{"compound": "Ga4GeSb2Se", "space_group": "I-42m", "system": "free holes", "method": "HSE06 + spin-orbit coupling", "Seebeck coefficient at 600 K (doping 1e+18 per cm³) [μV/K]": 514, "Seebeck coefficient at 600 K (doping 1e+19 per cm³) [μV/K]": 329, "Seebeck coefficient at 600 K (doping 1e+20 per cm³) [μV/K]": 164, "Seebeck coefficient at 600 K (doping 1e+21 per cm³) [μV/K]": 67}
{"compound": "Tl2SrSe2O8", "space_group": "R-3m", "system": "negative charge carriers (e⁻)", "method": "HSE06 + spin-orbit coupling", "Seebeck coefficient at 600 K (doping 1e+18 per cm³) [μV/K]": -629, "Seebeck coefficient at 600 K (doping 1e+19 per cm³) [μV/K]": -431, "Seebeck coefficient at 600 K (doping 1e+20 per cm³) [μV/K]": -241, "Seebeck coefficient at 600 K (doping 1e+21 per cm³) [μV/K]": -110}
{"compound": "Sn2CdBeAs4", "space_group": "I-42m", "system": "free holes", "method": "r2SCAN + spin-orbit coupling", "remark": "The undoped crystal's own electrons and holes change the coefficient by 10 μV/K or more up to 10¹⁹ per cm³ at 600 K and up to 10²⁰ at 900 K, and the second set's often at heavier doping and lower temperature too. Those values, of which some even have their sign reversed, hang on the gap, and on giving electrons and holes the same relaxation time. r2SCAN usually makes a gap too narrow. HSE06 gives these bands a gap of 0.60 eV", "Seebeck coefficient at 600 K (doping 1e+18 per cm³) [μV/K]": -86, "Seebeck coefficient at 600 K (doping 1e+19 per cm³) [μV/K]": 304, "Seebeck coefficient at 600 K (doping 1e+20 per cm³) [μV/K]": 195, "Seebeck coefficient at 600 K (doping 1e+21 per cm³) [μV/K]": 79}
{"compound": "Ba2GeP2", "space_group": "P21/c", "system": "holes", "method": "r2SCAN + spin-orbit coupling", "remark": "The undoped crystal's own electrons and holes change the coefficient by 10 μV/K or more up to 10¹⁸ per cm³ at 600 K and up to 10¹⁹ at 900 K, and the second set's often at heavier doping and lower temperature too. Those values, of which some even have their sign reversed, hang on the gap, and on giving electrons and holes the same relaxation time. r2SCAN usually makes a gap too narrow. HSE06 gives these bands a gap of 0.94 eV", "Seebeck coefficient at 600 K (doping 1e+18 per cm³) [μV/K]": 564, "Seebeck coefficient at 600 K (doping 1e+19 per cm³) [μV/K]": 455, "Seebeck coefficient at 600 K (doping 1e+20 per cm³) [μV/K]": 266, "Seebeck coefficient at 600 K (doping 1e+21 per cm³) [μV/K]": 103}
{"compound": "vanadium(V) oxide", "space_group": "P21/c", "system": "free holes", "method": "r2SCAN + spin-orbit coupling", "remark": "The holes are so heavy that they may hop rather than move in bands, which the calculation assumes", "Seebeck coefficient at 600 K (doping 1e+18 per cm³) [μV/K]": 845, "Seebeck coefficient at 600 K (doping 1e+19 per cm³) [μV/K]": 647, "Seebeck coefficient at 600 K (doping 1e+20 per cm³) [μV/K]": 448, "Seebeck coefficient at 600 K (doping 1e+21 per cm³) [μV/K]": 250}
{"compound": "K3NaCr2O8", "space_group": "P-3m1", "system": "electrons", "method": "r2SCAN + spin-orbit coupling", "remark": "The electrons are so heavy that they may hop rather than move in bands, which the calculation assumes", "Seebeck coefficient at 600 K (doping 1e+18 per cm³) [μV/K]": -826, "Seebeck coefficient at 600 K (doping 1e+19 per cm³) [μV/K]": -628, "Seebeck coefficient at 600 K (doping 1e+20 per cm³) [μV/K]": -430, "Seebeck coefficient at 600 K (doping 1e+21 per cm³) [μV/K]": -231}
{"compound": "Hg3K2Ge2S8", "space_group": "C2", "system": "free holes", "method": "r2SCAN + spin-orbit coupling", "Seebeck coefficient at 600 K (doping 1e+18 per cm³) [μV/K]": 567, "Seebeck coefficient at 600 K (doping 1e+19 per cm³) [μV/K]": 370, "Seebeck coefficient at 600 K (doping 1e+20 per cm³) [μV/K]": 185, "Seebeck coefficient at 600 K (doping 1e+21 per cm³) [μV/K]": 65}
{"compound": "alpha-Zn2V2O7", "space_group": "C2/c", "system": "electrons", "method": "r2SCAN + spin-orbit coupling", "Seebeck coefficient at 600 K (doping 1e+18 per cm³) [μV/K]": -753, "Seebeck coefficient at 600 K (doping 1e+19 per cm³) [μV/K]": -554, "Seebeck coefficient at 600 K (doping 1e+20 per cm³) [μV/K]": -356, "Seebeck coefficient at 600 K (doping 1e+21 per cm³) [μV/K]": -156}
{"compound": "silver aluminium sulfide", "space_group": "R-3m", "system": "free holes", "method": "HSE06 + spin-orbit coupling", "Seebeck coefficient at 600 K (doping 1e+18 per cm³) [μV/K]": 707, "Seebeck coefficient at 600 K (doping 1e+19 per cm³) [μV/K]": 509, "Seebeck coefficient at 600 K (doping 1e+20 per cm³) [μV/K]": 312, "Seebeck coefficient at 600 K (doping 1e+21 per cm³) [μV/K]": 131}
{"compound": "VAgF6", "space_group": "P42/mcm", "system": "negative charge carriers (e⁻)", "method": "HSE06 + spin-orbit coupling", "remark": "The electrons are so heavy that they may hop rather than move in bands, which the calculation assumes", "Seebeck coefficient at 600 K (doping 1e+18 per cm³) [μV/K]": -898, "Seebeck coefficient at 600 K (doping 1e+19 per cm³) [μV/K]": -700, "Seebeck coefficient at 600 K (doping 1e+20 per cm³) [μV/K]": -502, "Seebeck coefficient at 600 K (doping 1e+21 per cm³) [μV/K]": -303}
{"compound": "SnH5C2PO3", "space_group": "Cc", "system": "negative charge carriers (e⁻)", "method": "r2SCAN + spin-orbit coupling", "Seebeck coefficient at 600 K (doping 1e+18 per cm³) [μV/K]": -632, "Seebeck coefficient at 600 K (doping 1e+19 per cm³) [μV/K]": -434, "Seebeck coefficient at 600 K (doping 1e+20 per cm³) [μV/K]": -236, "Seebeck coefficient at 600 K (doping 1e+21 per cm³) [μV/K]": -57}
{"compound": "calcium zinc phosphate", "space_group": "P-1", "system": "negative charge carriers (e⁻)", "method": "r2SCAN + spin-orbit coupling", "Seebeck coefficient at 600 K (doping 1e+18 per cm³) [μV/K]": -501, "Seebeck coefficient at 600 K (doping 1e+19 per cm³) [μV/K]": -305, "Seebeck coefficient at 600 K (doping 1e+20 per cm³) [μV/K]": -130}